Simulation summary

Calculations on CaBiO4CF (space group #12) with r2SCAN yield a magnetic moment of 0.0 μB per atom. With r2SCAN, we obtain for CaThP2O8 (space group #7) a magnetic moment of 0.0 μB per atom. Calculations on SmAlO3 (space group R-3c) with r2SCAN (remark: 4f moments left out) yield a magnetic moment of 0.0 μB per atom. With r²SCANh, we obtain for PdCsSe (space group #14) a magnetic moment of 0.0 μB per atom. With r2SCAN, we obtain for Ni3MgB2 (space group #180) a magnetic moment of 0.0 μB per atom. With HSE06, we obtain for sulvanite-type TaCu3Te4 a magnetic moment of 0.0 μB per atom. Calculations on Cs4La7Th5Ge10Se14 (space group P3m1) with r2SCAN yield a magnetic moment of 0.0 μB per atom. Calculations on InCuCs4Ge2S8 (space group #5) with HSEsol yield a magnetic moment of 0.0 μB per atom. Calculations on Ge2As2S5 (space group P-3m1) with r²SCAN+rVV10 yield a magnetic moment of 0.0 μB per atom. With r2SCAN, we obtain for In2C3N6 (space group #163) a magnetic moment of 0.0 μB per atom. Calculations on FeYGe2O7 (space group #14) with r²SCAN+U yield a magnetic moment of 0.0 μB per atom. With r2SCAN, we obtain for Bi2RuHf2Li (space group #123) a magnetic moment of 0.0 μB per atom.